Computed values

Within r²SCAN with HSE06 band edges, N on O's site in monoclinic HfO2 [P21/c] (site 4e at 0.43 0.17 0.66) is found to have a unpaired electrons (charge +3) of 0.00, a unpaired electrons (charge +2) of 1, a unpaired electrons (charge +1) of 0.00, a unpaired electrons (charge 0) of 1 and a unpaired electrons (charge -1) of 0.00.